Calculations on the TiF<sub>4</sub>/SiH<sub>4</sub>/H<sub>2</sub> thermal ALD process for TiSi<sub>2</sub> on Si-terminated C54 TiSi<sub>2</sub>(111) (doses: 10 Pa for 2 s then 100 Pa for 10 s then 100 Pa for 10 s, with 5 s purges) with a mean-field microkinetic model on rev-vdW-DF2 (worse than guessing on published processes) (remark: this model missed its lab check; some by-products' volatility is assumed; saturation is unsure, as dense layers rebuild the surface; self-limited growth; the amount may depend on the film's assumed reach) yield a net areal density of Si atoms added per cycle at 400 °C of 14 atoms/nm² and a net areal density of Ti atoms added per cycle at 400 °C of 6.8 atoms/nm².